Computed values

[r2SCAN] tetragonal Ag6 In2 Zn1 (P4_2/mnm): formation energy = -0.03 eV/atom
[r2SCAN] tetragonal Ga5 Mg2 (I4/mmm): formation energy = -0.14 eV/atom [expt.: formation enthalpy -69.3 kJ/mol (referred to solid Mg and solid Ga)]
[r2SCAN+rVV10] tetragonal Ag1 Bi2 Gd1 (P4/nmm): formation energy = -0.54 eV/atom
[r2SCAN] NbCuSi (Pnma): formation energy = -0.50 eV/atom
[r2SCAN+rVV10] cubic ordered In0.75Ga0.25As (P-43m): formation energy = -0.09 eV/atom
[r2SCAN] rhombohedral C3 N4 Ti8 (R-3m): formation energy = -1.51 eV/atom
[r2SCAN] orthorhombic Be1 Cd1 S2 (Pna2_1): formation energy = -0.98 eV/atom
[r2SCAN] tetragonal ordered Mg0.5Cd0.5Te (I-42d): formation energy = -0.81 eV/atom
[r2SCAN+rVV10] SbTeSe (C2/m): formation energy = -0.15 eV/atom
[PBEsol] marcasite-type NiSe2 (Pnnm): formation energy = -0.30 eV/atom [expt.: NiSe2 (Pa-3): formation enthalpy -115.5 kJ/mol (298.15 K, direct reaction calorimetry)]
[r2SCAN] rhombohedral Cd3 Li8 (R-3m): formation energy = -0.18 eV/atom
[r2SCAN] orthorhombic Cd1 K1 Nd1 Te3 (Cmcm): formation energy = -1.29 eV/atom